As2 Rb2 Si1 (Ibam), neutral native silicon interstitial, supercell size: 30 atoms, reference: pure elements by LDA (remark: doubtful: it includes the strain energy of another functional's geometry) → formation energy 1.52 eV
MnBiS2Br (C2/m), neutral Mn vacancy (next to 4 Br and 2 S), 30-atom cell, from the pure elements by r2SCAN (remark: not the ground state) → formation energy 3.20 eV
K2 Sb1 Te4 Y1 (P2/m), neutral yttrium on the antimony site, supercell size: 32 atoms, reference: pure elements by r2SCAN+rVV10 → formation energy -4.29 eV
Hf1 Ta5 W6 (C2/m), neutral oxygen in an interstitial position, supercell size: 24 atoms, reference: pure elements by PBEsol → formation energy -3.10 eV